{"compound": "amorphous InGaZnO4 of low density (5.24 g/cm³)", "system": "In atom (with a share of the trapped electrons; neighbours O at 2.27, 2.41 and 2.46 Å; nearest metal Ga at 3.30 Å; 2.51 Å from the defect) at interstitial H (charge -1; as a hydroxyl; nearest metals Zn at 2.5 Å, In at 2.5 Å, In at 2.6 Å, Zn at 2.6 Å and In at 3.6 Å)", "method": "LAK ΔSCF on r2SCAN geometries", "remark": "not checked against measurements; a learned potential made the glass; metals trap two of the electrons, and in HSE06 such forms are almost never as stable as charge +1; includes a lasting rearrangement of the glass; without the cell's charged background, about 0.2 eV higher per unit of positive charge", "EB(In 3d) − ⟨EB(In 3d, defect-free film)⟩ [eV]": -0.17}